DFT results

In5Al2AsSb6 [#160] | r2SCAN | ρ_calc 5.227 g/cm3 | average distance from each atom to its closest neighbor 2.723 Å | cell parameter a 4.514 Å | length of lattice vector c 77.41 Å | average Al-site bond length (4 nearest neighbors) 2.693 Å
MnVCo6Si4 [#12] | PBEsol | ρ_calc 7.340 g/cm3 | average distance from each atom to its closest neighbor 2.380 Å | cell parameter a 7.788 Å | unit-cell parameter b 5.650 Å | length of lattice vector c 6.193 Å | conventional unit-cell parameter β 108.3 deg
lutetium tantalate (LuTaO4) [#36] | HSE06 | ρ_calc 8.876 g/cm3 | average distance from each atom to its closest neighbor 1.989 Å | cell parameter a 3.806 Å | unit-cell parameter b 15.40 Å | length of lattice vector c 5.361 Å | average Lu-site bond length (9 nearest neighbors) 2.577 Å; vs lab value: LuTaO4 (phase not stated): density 9.75 g/cm³
BiPS2I2 [Pm] | r2SCAN+D3(BJ) | ρ_calc 4.883 g/cm3 | average distance from each atom to its closest neighbor 2.597 Å | cell parameter a 6.961 Å | unit-cell parameter b 3.932 Å | length of lattice vector c 6.968 Å | conventional unit-cell parameter β 95.89 deg
SrLiZn [#129] | r2SCAN | ρ_calc 3.212 g/cm3 | average distance from each atom to its closest neighbor 3.019 Å | cell parameter a 4.566 Å | length of lattice vector c 7.931 Å | average Li-site bond length (12 nearest neighbors) 3.198 Å
IrCu3 [#25] | r2SCAN | ρ_calc 12.87 g/cm3 | average distance from each atom to its closest neighbor 2.548 Å | cell parameter a 2.672 Å | unit-cell parameter b 4.240 Å | length of lattice vector c 4.361 Å | average Ir-site bond length (12 nearest neighbors) 2.598 Å
CuAu2AsTe4 [#121] | r2SCAN (remark: doubtful: two programs disagree under PBEsol) | ρ_calc 7.386 g/cm3
Sr4SbCl5 [#71] | r2SCAN | ρ_calc 3.298 g/cm3 | average distance from each atom to its closest neighbor 3.018 Å | cell parameter a 4.647 Å | unit-cell parameter b 8.288 Å | length of lattice vector c 16.98 Å | average distance from the Sr site to its first coordination shell 3.092 Å
SrCu2SiSSe3 [#1] | r2SCAN | ρ_calc 4.673 g/cm3 | average distance from each atom to its closest neighbor 2.361 Å | cell parameter a 6.055 Å | unit-cell parameter b 6.156 Å | length of lattice vector c 6.341 Å | average Cu-site bond length (5 nearest neighbors) 2.579 Å
SnGeC [#156] | PBEsol | ρ_calc 5.970 g/cm3 | average distance from each atom to its closest neighbor 2.149 Å | cell parameter a 3.685 Å | length of lattice vector c 19.24 Å | average C-site bond length (4 nearest neighbors) 2.149 Å
Hg6S3SeTe2 [#12] | PBEsol | ρ_calc 9.817 g/cm3 | average distance from each atom to its closest neighbor 2.729 Å | cell parameter a 13.48 Å | unit-cell parameter b 3.983 Å | length of lattice vector c 11.43 Å | conventional unit-cell parameter β 115.8 deg
RuIr2 [#139] | r2SCAN | ρ_calc 19.25 g/cm3 | average distance from each atom to its closest neighbor 2.683 Å | cell parameter a 2.701 Å | length of lattice vector c 11.48 Å | average Ir-site bond length (12 nearest neighbors) 2.710 Å